Crystal	Symmetry	Functional	Mean Bader charge (Rb) [e]	Mean Bader charge (Li) [e]	Mean Bader charge (Ac) [e]	Mean Bader charge (Cl) [e]
AcCl₅LiRb	C2/c	r2SCAN+rVV10	0.88	0.91	2.27	-0.81